r2SCAN ΔSCF on r2SCAN+rVV10 geometries gives a C atom (in C5H7O2; bonded to O and 2 C; one of 2 alike) of reacted acetylacetone (enol) (split into C5H7O2 (on Y) and H (on O)) on clean Y₂O₃(111) (bixbyite, space group Ia-3) (coverage 0.52 per nm²) (remark: its lab check passed, but had no case like this; other products may be lower; less sure, as electrons probably drifted into a level that the hole pulls down) a BE(C 1s) relative to E_vac of the surface prior to adsorption (single-line experimental calibration) of 291.99 eV.